[r2SCAN meta-GGA] Ga at the Cu(111)/TiN(111) coincidence interface with N-terminated TiN, Γ = 1/0.66 atoms/nm², 4:3 interface supercell, twisted by 30°, TiN lattice strained -2.4% and -2.4% (remark: not checked against measurements; an idealized interface, with no sites tried inside the TiN): surface segregation energy E_seg^surf relative to substitution in bulk Cu, solute on the TiN fracture surface (negative if bound) = -0.78 eV
[r2SCAN meta-GGA] Ca at the coincidence boundary between Cu (111) and Ru (0001), one solute per 0.72 nm² of interface, lattice-matched at 13:12 surface cells with a 16.1° twist, mismatch strain of -2.7% and -2.7% taken up by Ru (remark: not checked against measurements; an idealized interface, with no sites tried inside the Ru; the conductor would break within itself first): free-surface segregation energy of a solute from a substitutional site in bulk Cu to the Cu fracture surface (negative if bound) = -2.43 eV
[r2SCAN meta-GGA] Bi at the coincidence boundary between Cu (111) and Ti (0001), one solute per 0.66 nm² of interface, lattice-matched at 4:3 surface cells with a 30° twist, mismatch strain of -0.6% and -0.6% taken up by Ti (remark: not checked against measurements; an idealized interface, with no sites tried inside the Ti; the conductor would break within itself first): free-surface segregation energy of a solute from a substitutional site in bulk Cu to the Cu fracture surface (negative if bound) = -2.78 eV
[r2SCAN meta-GGA] Fe segregated at the Σ5 (210)[001] symmetric tilt grain boundary in fcc Cu, area per solute atom of 0.86 nm² (remark: not checked against measurements): solute energy at the fracture surface, left in place after cleavage, relative to substitutional solution in bulk Cu (negative = segregates) = 0.13 eV